DFT results

Task: estimate the r2SCAN result for Ba2Pt4GaSb3 (space group P-4m2).
Answer: interband ε2 at 3 eV 7.5 and interband ε2 at 5 eV 7.1

Q: What does r²SCAN shifted to the HSE06 gap give for SnP3O9 (space group P-6c2)?
A: The calculated offset of the absorption onset above the band gap is 0.04 eV, the direct optical absorption onset E_onset at 10 μm⁻¹ is 1.40 eV, the α_direct at λ = 589 nm is 0.00 per μm and the limiting efficiency of a 0.5-micrometre-thick solar cell based on the direct absorption spectrum is 16.7 %.

Q: What does r2SCAN give for Sc6Ni5Ga (space group Cmmm)?
A: The real part of the dielectric function at 633 nm is 1.4 and the imaginary dielectric function ε2(633 nm) is 7.4.

Task: estimate the r2SCAN result for Ca2ScInO (space group P4/mmm).
Answer: mean net atomic charge of Ca from Bader analysis 1.31 e, mean net atomic charge of Sc from Bader analysis 1.38 e, mean net atomic charge of In from Bader analysis -2.44 e and mean net atomic charge of O from Bader analysis -1.56 e